DFT results

At the GGA-PBE level, Ge4SnSiN8 (P1) shows an average distance d_avg from Sn to the 4 nearest atoms of 2.020 Å.